First-principles data

- TiVZn2 in P4/mmm, #123: r2SCAN theoretical energy gap 0.00 eV
- Ba2MoO5 in P1, #1: HSE06 theoretical energy gap 3.59 eV
- SrPH in P21/m, #11: HSE06 theoretical energy gap 1.47 eV
- alpha-Li3V2(PO4)3: r²SCAN+U theoretical energy gap 1.49 eV
- Pr7AlBr12 in R-3, #148: HSE06 (remark: 4f levels left out) theoretical energy gap 0.00 eV
- europium hexaboride (EuB6) in Pm-3m, #221: r2SCAN theoretical energy gap 0.00 eV
- LiC2O2 in C2/m, #12: HSE06 theoretical energy gap 3.70 eV
- C30H44S4 in P-1: HSE06 theoretical energy gap 3.54 eV